Simulation summary

formula; system; method; remark; E − E_Pca2_1 [meV per formula unit]
cation–anion co-doped tetragonal ZrO₂ (P42/nmc) with Y on 6.25% of cation sites and Cl on 3.12% of anion sites; zero external stress, random alloy modelled by one Zr₃₀Y₂O₆₂Cl₂ SQS; HSE06 on r2SCAN+rVV10 geometries; the same calculation in r2SCAN+rVV10 missed its lab check; 29.1
monoclinic Hf₀.₅Zr₀.₅O₂ of space group P21/c doped with Y at a 6.25% cation-site fraction and H at a 3.12% anion-site fraction; zero external stress, random alloy modelled by one Hf₁₅Zr₁₅Y₂O₆₂H₂ SQS; DFT (r2SCAN); not checked against measurements; -47.5
(Al, H)-codoped Pbcn Hf₀.₅Zr₀.₅O₂ with 6.25% of the cations replaced by Al and 3.12% of the anions by H; zero external stress, random alloy modelled by one Hf₁₅Zr₁₅Al₂O₆₂H₂ SQS; HSE06 on r2SCAN+rVV10 geometries; not checked against measurements; 18.1
t-phase (P42/nmc) Hf₀.₅Zr₀.₅O₂ with Al and Gd dopants on 6.25% and 6.25% of the cation sites and compensating vacancies on 3.12% of the O sublattice; zero external stress, random alloy modelled by one Hf₁₄Zr₁₄Al₂Gd₂O₆₂ SQS; r2SCAN+rVV10; "this method missed its lab check; the tetragonal cell is distorted, and is tetragonal only on average"; -55.8
Ga-doped m-Hf₀.₂₅Zr₀.₇₅O₂ (P21/c), 6.25 cat% Ga, with 1.56% compensating O vacancies; zero external stress, random alloy modelled by one Zr₂₃Hf₇Ga₂O₆₃ SQS; r2SCAN+rVV10; not checked against measurements; -31.5
antipolar orthorhombic (Pbca) HfO2 with La on 12.5% of the cation sites and compensating vacancies on 3.12% of the O sites, with the dopants filling adjacent cation planes in turn, normal to the polar phase's c axis; stress-free, Hf28La4O62 cell; DFT (PBEsol); "not checked against measurements; the polar phase is strongly distorted"; -12.0
monoclinic (P21/c) ZrO2 with Sr on 6.25% of the cation sites and Ta on 12.5% of the cation sites; stress-free, one quasi-random Zr26Ta4Sr2O64 cell; HSE06 on r2SCAN+rVV10 geometries; not checked against measurements; -66.1
P21/c monoclinic phase of Hf₀.₅Zr₀.₅O₂ with Y dopants on 3.12% of cation sites and P co-dopants on 3.12%; zero external stress, random alloy modelled by one Hf₁₅Zr₁₅YPO₆₄ SQS; DFT (r2SCAN); not checked against measurements; -39.7
Hf₀.₇₅Zr₀.₂₅O₂ + 12.5 at.% Ga (cation basis), orthorhombic Pbca, antipolar, with 3.12% of O sites empty to balance the dopant charge; zero external stress, random alloy modelled by one Hf₂₁Zr₇Ga₄O₆₂ SQS; DFT (r2SCAN); not checked against measurements; 22.4
tetragonal (P42/nmc) ZrO2 with Ba on 3.12% of the cation sites and Ta on 6.25% of the cation sites; stress-free, one quasi-random Zr29Ta2BaO64 cell; HSE06 on r2SCAN+rVV10 geometries; the same calculation in r2SCAN+rVV10 missed its lab check; 23.5
antipolar orthorhombic (Pbca) Hf₀.₅Zr₀.₅O₂ co-doped with 12.5 cat.% Sc and 6.25 cat.% Mo; zero external stress, random alloy modelled by one Hf₁₃Zr₁₃Sc₄Mo₂O₆₄ SQS; DFT (PBEsol); not checked against measurements; -3.6
Hf₀.₂₅Zr₀.₇₅O₂ + 3.12 at.% Sr (cation basis), orthorhombic Pbca, antipolar, with 1.56% of O sites empty to balance the dopant charge; zero external stress, random alloy modelled by one Zr₂₄Hf₇SrO₆₃ SQS; HSE06 on r2SCAN+rVV10 geometries; not checked against measurements; -9.3
(Gd, F)-codoped Pbcn HfO₂ with 12.5% of the cations replaced by Gd and 6.25% of the anions by F; zero external stress, random alloy modelled by one Hf₂₈Gd₄O₆₀F₄ SQS; DFT (r2SCAN); not checked against measurements; 29.3
Al/P co-doped tetragonal HfO₂ (P42/nmc) with 3.12% Al and 3.12% P on the cation sites; zero external stress, random alloy modelled by one Hf₃₀AlPO₆₄ SQS; DFT (r2SCAN); "the same calculation in r2SCAN+rVV10 missed its lab check; a more distorted form of the stress-free polar phase is lower; the tetragonal cell is distorted, and is tetragonal only on average"; -18.5
monoclinic (P21/c) ZrO2 with Al on 6.25% of the cation sites and H on 3.12% of the anion sites; stress-free, one quasi-random Zr30Al2O62H2 cell; DFT-LDA; not checked against measurements; -28.0
Ca/Nb co-doped tetragonal HfO₂ (P42/nmc) with 6.25% Ca and 12.5% Nb on the cation sites; zero external stress, random alloy modelled by one Hf₂₆Nb₄Ca₂O₆₄ SQS; DFT (r2SCAN); "the same calculation in r2SCAN+rVV10 missed its lab check; the tetragonal cell is distorted, and is tetragonal only on average"; 33.3
P21/c monoclinic phase of ZrO₂ with Mg dopants on 3.12% of cation sites and Ta co-dopants on 6.25%; zero external stress, random alloy modelled by one Zr₂₉Ta₂MgO₆₄ SQS; DFT (PBEsol); not checked against measurements; -51.3
HfO₂ + 6.25 at.% Pr (cation basis), orthorhombic Pbca, antipolar, with 1.56% of O sites empty to balance the dopant charge; zero external stress, random alloy modelled by one Hf₃₀Pr₂O₆₃ SQS; DFT (r2SCAN); not checked against measurements; -9.9
P21/c monoclinic phase of Hf₀.₅Zr₀.₅O₂ with Ge dopants on 6.25% of cation sites and Ce co-dopants on 6.25%; zero external stress, random alloy modelled by one Hf₁₄Zr₁₄Ge₂Ce₂O₆₄ SQS; HSE06 on r2SCAN+rVV10 geometries; not checked against measurements; -50.8
antipolar Hf₀.₅Zr₀.₅O₂ (orthorhombic, Pbca, No. 61) with site occupancies of 3.12% Sc (cation) and 1.56% F (anion); zero external stress, random alloy modelled by one Zr₁₆Hf₁₅ScO₆₃F SQS; r2SCAN+rVV10; not checked against measurements; -15.5
Sc/W co-doped tetragonal ZrO₂ (P42/nmc) with 6.25% Sc and 3.12% W on the cation sites; zero external stress, random alloy modelled by one Zr₂₉Sc₂WO₆₄ SQS; HSE06 on r2SCAN+rVV10 geometries; the same calculation in r2SCAN+rVV10 missed its lab check; 26.3
non-polar orthorhombic (Pbcn) HfO2 with Si on 3.12% of the cation sites and Ti on 3.12% of the cation sites; stress-free, one quasi-random Hf30SiTiO64 cell; HSE06 on r2SCAN+rVV10 geometries; not checked against measurements; -26.2
antipolar orthorhombic (Pbca) ZrO2 with Ge on 3.12% of the cation sites and Ti on 3.12% of the cation sites; stress-free, one quasi-random Zr30GeTiO64 cell; DFT (r2SCAN); not checked against measurements; 8.0
Gd-doped m-Hf₀.₂₅Zr₀.₇₅O₂ (P21/c), 6.25 cat% Gd, with 1.56% compensating O vacancies; zero external stress, random alloy modelled by one Zr₂₃Hf₇Gd₂O₆₃ SQS; r2SCAN+rVV10; not checked against measurements; -24.4